With vdW-DF2, we obtain for Heusler AlCu₂Ti a density of electronic states g(E) within roughly 0.4 eV on either side of the Fermi level of 0.487 states/eV per atom.
Calculations on cadmium substituting for tin (CdSn) (5-fold site) in Sn₃InAg₄Ba₂ in C222, orthorhombic (1 in 9) with BEEF-vdW yield a density of electronic states g(E) within roughly 0.4 eV on either side of the Fermi level of 0.510 states/eV per atom.
Calculations on SnGa₂Ti₅ in Fmmm, orthorhombic with LDA yield a density of electronic states g(E) within roughly 0.4 eV on either side of the Fermi level of 1.287 states/eV per atom.
With WC, we obtain for gold substituting for copper (AuCu) in CuLaCa₂ in P4mm, tetragonal (1 in 8) a density of electronic states g(E) within roughly 0.4 eV on either side of the Fermi level of 1.138 states/eV per atom.
Calculations on neutral indium on the tin site (InSn) in SnIn₃Cu₄ in Pmm2, orthorhombic (32-atom cell) with r2SCAN+SOC yield a density of electronic states g(E) within roughly 0.4 eV on either side of the Fermi level of 0.299 states/eV per atom.
Calculations on Nb₃Al₄C₆ in R-3m, rhombohedral with LDA yield a density of electronic states g(E) within roughly 0.4 eV on either side of the Fermi level of 0.254 states/eV per atom.
With r2SCAN-L, we obtain for a neutral Ge vacancy in Mg2Rh3Ge2 in R-3m (28-atom cell) a density of electronic states g(E) within roughly 0.4 eV on either side of the Fermi level of 0.454 states/eV per atom.
With PBEsol, we obtain for germanium substituting for indium (GeIn) in InPd₂Ce₂ in P4/mbm, tetragonal (1 in 6) a density of electronic states g(E) within roughly 0.4 eV on either side of the Fermi level of 3.583 states/eV per atom and a largest local magnetic moment (spin contribution) of 0.001 Bohr magnetons.
With MVS, we obtain for In₂ZnMg₆ in P-62m, hexagonal a density of electronic states g(E) within roughly 0.4 eV on either side of the Fermi level of 0.310 states/eV per atom.
With r2SCAN, we obtain for antimony substituting for silicon (SbSi) in A15 Mo₃Si (1 in 8) a density of electronic states g(E) within roughly 0.4 eV on either side of the Fermi level of 0.475 states/eV per atom.
With vdW-DF3-opt2, we obtain for Hf2Ge in I4/mcm a density of electronic states g(E) within roughly 0.4 eV on either side of the Fermi level of 0.454 states/eV per atom.
With HSE06, we obtain for cadmium substituting for magnesium (CdMg) in Zn₆TiMg in P4/mmm, tetragonal (1 in 4) (remark: doubtful: it relaxed to a cell whose proportions differ from the given one's by over 8%) a density of electronic states g(E) within roughly 0.4 eV on either side of the Fermi level of 0.327 states/eV per atom.
With r2SCAN, we obtain for calcium substituting for ruthenium (CaRu) in RuO₂ in P4₂/mnm, tetragonal (1 in 8) a density of electronic states g(E) within roughly 0.4 eV on either side of the Fermi level of 0.564 states/eV per atom.
Calculations on a neutral scandium vacancy defect (VSc) in AuNi₄Sc in F-43m, cubic (24-atom cell) with PBEsol yield a density of electronic states g(E) within roughly 0.4 eV on either side of the Fermi level of 1.268 states/eV per atom.
With r2SCAN, we obtain for Al₂AuLa in C2/m, monoclinic a density of electronic states g(E) within roughly 0.4 eV on either side of the Fermi level of 0.495 states/eV per atom.
Calculations on Pd in Cmcm, orthorhombic with r2SCAN yield a density of electronic states g(E) within roughly 0.4 eV on either side of the Fermi level of 1.782 states/eV per atom.